crystal  symmetry  system  method  remark  result  experiment
InTe  Fm-3m  (100) surface  r²SCAN+rVV10  -  WF 4.45 eV  -
chalcopyrite-type ZnGeP2  -  neutral missing zinc atom (V_Zn)  r2SCAN  -  vacancy-induced change in total magnetic moment 0.00 μB  -
Al2Mo  I4/mmm, tetragonal  -  r2SCAN  -  enthalpy of formation -0.11 eV atom⁻¹  -
P2-NaCoO2  P63/mmc  -  HSE06  -  calculated Eg 4.04 eV  -
Er4C2O (0001) surface  R-3m, rhombohedral  -  r²SCAN+D4  -  surface formation energy 0.94 J/m2  -
FeBa3N3  P6_3/m, hexagonal  -  r2SCAN  -  bulk modulus B 38 GPa  -
MnTe  F-43m  -  r²SCAN+rVV10  -  D_calc 4.91 g/cm3; cohesive energy of the solid 3.52 eV atom⁻¹  MnTe (P63/mmc): cohesive energy = 585 kJ/mol, or 3.03 eV per atom (heats of formation); MnTe (hexagonal, P63/mmc): density = 6 g/cm³ (298 K)
FeZnMg14Si8O32  P-1, triclinic  -  r²SCAN+U  -  mean atomic volume 10.4 A^3/atom  -
Zr5Ge4  P63/mcm  (10-10) surface  r2SCAN  -  surface formation energy 1.66 J/m2  -
ZnLa2BaO5  I4/mcm, tetragonal  -  r²SCAN for the defects, against the other code's G0W0 band edges  -  p-type Fermi-level pinning energy relative to the G₀W₀ valence band maximum 1.24 eV  -
HfSc2N3  C2/m, monoclinic  -  r²SCAN+rVV10, for its lowest face  -  E_surf 1.78 J/m2; Φ 2.05 eV  -
Sn5Te7  C2/m, monoclinic  temperature: 800  PET-MAD, by classical dynamics at 300 K  -  linear CTE at 300 K (MD, universal potential) 16.1 ×10⁻⁶ K⁻¹  -
As2Te2S  R-3m  (0001) surface, against: water  band alignment (HSE06, as a correction to r²SCAN)  -  HSE06 driving force for photocatalytic H₂ evolution at pH 7 -0.02 eV; band-edge overpotential for oxygen evolution χ(O₂) at pH 7 (HSE06) -0.16 eV; limiting margin by which the HSE06 band edges straddle the water redox potentials at pH 7 -0.16 eV  -
Bi2Ir2O7  Fd-3m  -  r2SCAN  -  D_calc 11.00 g/cm3; energy relative to competing phases -11 meV/atom; cohesive energy of the solid 4.60 eV atom⁻¹; DOS at EF 0.37 per eV per atom  -
PtGeSe (010) surface  Pca2_1, orthorhombic  -  r²SCAN+rVV10  -  electron affinity χ from a semilocal functional 5.14 eV; semilocal IP 5.79 eV  -
Ga3Ni4Si  R3, rhombohedral  -  RPBE  +0.06 eV on another face  adsorption energy of atomic hydrogen at the GGA-RPBE level -0.34 eV  -
Ir4Fe5  I4/mmm, tetragonal  single indium impurity atom  r2SCAN  -  E_sol(In) 0.31 eV; enthalpy of solution of In at saturation 0.59 eV; change in crystal volume on incorporating a single indium impurity 5.4 Å3  -
AgSc2Si2 (100) surface  P4/mbm, tetragonal  -  r2SCAN  -  surface formation energy 1.54 J/m2  -
Sr26LuO27  Fm-3m  -  r²SCAN0  -  calculated Eg 0.00 eV  -
Ir12Y36CO12  P1, triclinic  no spin  r2SCAN  -  D_calc 7.69 g/cm3; cohesive energy of the solid 6.17 eV atom⁻¹; DOS at EF 0.561 per eV per atom  -
In4Se3S2  C2/m, monoclinic  -  r²SCAN+rVV10  -  shear elastic modulus 21 GPa; modulus of elasticity in tension 54 GPa  -
BiAg3Se4  P2_1/c, monoclinic  -  r²SCAN+rVV10  -  enthalpy of formation -0.17 eV atom⁻¹  -
Ru2Mo  Cmcm, orthorhombic  -  r2SCAN  -  shear elastic modulus 150 GPa; modulus of elasticity in tension 388 GPa  -
GaCo3N  Pm-3m, cubic  -  r2SCAN  -  D_calc 8.39 g/cm3; energy relative to competing phases 180 meV/atom; cohesive energy of the solid 4.44 eV atom⁻¹; DOS at EF 0.34 per eV per atom  -